First-principles data

binary-encounter-Bethe (BEB) theory on G0W0 levels//ωB97X-D3(BJ) run on gaseous AlCl2(OEt), name: dichloro(ethoxo)aluminium (remark: not checked against measurements) finished: 100 eV total electron ionisation (EI) cross-section = 15.9 Å², 200 eV total electron ionisation (EI) cross-section = 12.5 Å², 500 eV total electron ionisation (EI) cross-section = 7.30 Å², 1000 eV total electron ionisation (EI) cross-section = 4.40 Å²
binary-encounter-Bethe (BEB) theory on G0W0 levels//ωB97X-D3(BJ) run on gaseous SF2Cl, name: chlorodifluorosulfur (remark: not checked against measurements) finished: 100 eV total electron ionisation (EI) cross-section = 8.70 Å², 200 eV total electron ionisation (EI) cross-section = 7.29 Å², 500 eV total electron ionisation (EI) cross-section = 4.49 Å², 1000 eV total electron ionisation (EI) cross-section = 2.77 Å²
binary-encounter-Bethe (BEB) theory on G0W0 levels//ωB97X-D3(BJ) run on gaseous CrO2(OEt)2, name: diethoxodioxochromium (remark: not checked against measurements) finished: 100 eV total electron ionisation (EI) cross-section = 21.0 Å², 200 eV total electron ionisation (EI) cross-section = 17.6 Å², 500 eV total electron ionisation (EI) cross-section = 10.9 Å², 1000 eV total electron ionisation (EI) cross-section = 6.72 Å²
binary-encounter-Bethe (BEB) theory on G0W0 levels//ωB97X-D3(BJ) run on gaseous Co(OAc)2, name: bis(acetato)cobalt (remark: not checked against measurements) finished: 100 eV total electron ionisation (EI) cross-section = 18.5 Å², 200 eV total electron ionisation (EI) cross-section = 16.1 Å², 500 eV total electron ionisation (EI) cross-section = 10.3 Å², 1000 eV total electron ionisation (EI) cross-section = 6.46 Å²
binary-encounter-Bethe (BEB) theory on G0W0 levels//ωB97X-D3(BJ) run on gaseous RuOF2, name: difluorooxoruthenium (remark: not checked against measurements) finished: 100 eV total electron ionisation (EI) cross-section = 8.74 Å², 200 eV total electron ionisation (EI) cross-section = 7.81 Å², 500 eV total electron ionisation (EI) cross-section = 5.07 Å², 1000 eV total electron ionisation (EI) cross-section = 3.20 Å²
binary-encounter-Bethe (BEB) theory on G0W0 levels//ωB97X-D3(BJ) run on gaseous ScCl3(PH3), name: trichloro(phosphine)scandium (remark: not checked against measurements) finished: 100 eV total electron ionisation (EI) cross-section = 17.8 Å², 200 eV total electron ionisation (EI) cross-section = 13.6 Å², 500 eV total electron ionisation (EI) cross-section = 7.75 Å², 1000 eV total electron ionisation (EI) cross-section = 4.64 Å²
binary-encounter-Bethe (BEB) theory on G0W0 levels//ωB97X-D3(BJ) run on gaseous AlCl3(NMe3), name: trichloro(trimethylamine)aluminium (remark: not checked against measurements) finished: 100 eV total electron ionisation (EI) cross-section = 22.8 Å², 200 eV total electron ionisation (EI) cross-section = 17.7 Å², 500 eV total electron ionisation (EI) cross-section = 10.2 Å², 1000 eV total electron ionisation (EI) cross-section = 6.12 Å²
binary-encounter-Bethe (BEB) theory on G0W0 levels//ωB97X-D3(BJ) run on gaseous BF3(PMe3), name: trifluoro(trimethylphosphine)boron (remark: not checked against measurements) finished: 100 eV total electron ionisation (EI) cross-section = 16.9 Å², 200 eV total electron ionisation (EI) cross-section = 14.2 Å², 500 eV total electron ionisation (EI) cross-section = 8.73 Å², 1000 eV total electron ionisation (EI) cross-section = 5.39 Å²
binary-encounter-Bethe (BEB) theory on G0W0 levels//ωB97X-D3(BJ) run on gaseous Si(CH2tBu)F3, name: trifluoro(neopentyl)silane (remark: not checked against measurements) finished: 100 eV total electron ionisation (EI) cross-section = 19.1 Å², 200 eV total electron ionisation (EI) cross-section = 15.9 Å², 500 eV total electron ionisation (EI) cross-section = 9.68 Å², 1000 eV total electron ionisation (EI) cross-section = 5.97 Å²
binary-encounter-Bethe (BEB) theory on G0W0 levels//ωB97X-D3(BJ) run on gaseous SbCl2(OSiMe3), name: dichloro(trimethylsiloxo)antimony (remark: not checked against measurements) finished: 100 eV total electron ionisation (EI) cross-section = 24.5 Å², 200 eV total electron ionisation (EI) cross-section = 18.9 Å², 500 eV total electron ionisation (EI) cross-section = 10.9 Å², 1000 eV total electron ionisation (EI) cross-section = 6.52 Å²
binary-encounter-Bethe (BEB) theory on G0W0 levels//ωB97X-D3(BJ) run on gaseous Sn(SiMe3)Cl3, name: trichloro(trimethylsilyl)tin (remark: not checked against measurements) finished: 100 eV total electron ionisation (EI) cross-section = 25.4 Å², 200 eV total electron ionisation (EI) cross-section = 19.3 Å², 500 eV total electron ionisation (EI) cross-section = 11.0 Å², 1000 eV total electron ionisation (EI) cross-section = 6.54 Å²
binary-encounter-Bethe (BEB) theory on Hartree-Fock orbitals with an ωB97M-V threshold run on gaseous GeCl3(hfac), name: trichloro(hexafluoroacetylacetonato)germane (remark: not checked against measurements) finished: 100 eV total electron ionisation (EI) cross-section = 24.9 Å², 200 eV total electron ionisation (EI) cross-section = 21.6 Å², 500 eV total electron ionisation (EI) cross-section = 13.6 Å², 1000 eV total electron ionisation (EI) cross-section = 8.51 Å²